First-principles data

At the r2SCAN+SOC level, the neutral Va_Zr defect (3-fold site) in As1 P1 Sb2 Zr4 (P-3m1) (32-atom cell, from the pure elements) (remark: doubtful: it includes the strain energy of another functional's geometry) shows a formation energy E_f of 3.74 eV. According to PBEsol, the (100) surface plane of Au1 Si2 Y2 (P4/mbm) (13.6 Å film) has a theoretical E_gap of 0.00 eV. According to r2SCAN+D3(BJ), the neutral Cl_i defect in Cl6 K2 Sb1 Tl1 (R3) (30-atom cell) has a theoretical largest energy gap near the Fermi level of 2.793 eV and a theoretical HOMO-LUMO energy gap ΔE_HL of 0.000 eV. At the r2SCAN level, Cs1 K2 Pt2 Rb1 Te4 (C2) shows a volume of 35.2 Å3/atom.